amorphous InGaZnO4 of low density (4.75 g/cm³), H atom (neighbours Zn at 1.62 Å (which has 3 O), Zn at 1.68 Å (3 O); nearest O at 2.81 and 3.01 Å) at interstitial H (charge -1; as H on metal; nearest metals Zn at 1.6 Å, Zn at 1.7 Å, Ga at 3.7 Å, In at 3.8 Å and Zn at 3.9 Å) / r2SCAN meta-GGA (remark: such values missed their lab check, which had only other elements; a learned potential made the glass; usually not the lowest form at this charge; includes a lasting rearrangement of the glass) / C_Q(²H): 0.059 MHz / quadrupolar asymmetry parameter η_Q: 0.64